Simulation summary

According to r2SCAN, WRu4B7 [P-6m2] has a mean atomic volume of 10 Å3/atom. According to r2SCAN+rVV10, half-Heusler LiZnAs has a mean atomic volume of 17 Å3/atom.